DFT results

compound, space group, system, theory, result, lab value
silica (SiO2), "C2, #5", "+1.5% (001) biaxial strain, out-of-plane dimension fixed", HSE06@PBE, computed band gap 7.33 eV, unstrained SiO2 (phase not stated): band gap = 9.0 eV (300 K)
RhPt, "R-3m, #166", +3.6% shear deformation between [1-100] and [11-20], r2SCAN, density of states within about 0.2 eV of the Fermi level 1.626 states/eV per atom; mean Fermi velocity 4.382 10⁵ m/s; energy relative to the unstrained cell 5.475 meV/atom; shear stress 3.489 GPa, -